DFT results

transition-state theory on rev-vdW-DF2//r2SCAN+rVV10 (no better than guessing on published processes) gives the initial uptake of dicarbonyl(cyclopentadienyl)(ethyl)ruthenium with no inhibitor on amorphous Si3N4 with 4.3 NH2 and 4.3 NH per nm² versus amorphous SiO2 with 4.1 OH per nm² (precursor at 10 Pa) (remark: this method missed its lab check on sticking probabilities; first steps on ideal surfaces, not a film's selectivity; one patch of a glass that a learned potential made; the limits are for a further step that takes 1 s or no time; the slab has a lower form; this approach missed its lab check on selectivity; uptake on SiO2 is rough) a lower limit of lg(r_Si$_{3}$N$_{4}$/r_SiO$_{2}$) at 250 °C of -7.0, a lower limit of lg(r_Si$_{3}$N$_{4}$/r_SiO$_{2}$) at 350 °C of -6.4, an upper limit of log10 of the uptake rate on Si$_{3}$N$_{4}$ over that on SiO$_{2}$ at 250 °C of -4.8 and an upper limit of log10 of the uptake rate on Si$_{3}$N$_{4}$ over that on SiO$_{2}$ at 350 °C of -4.2.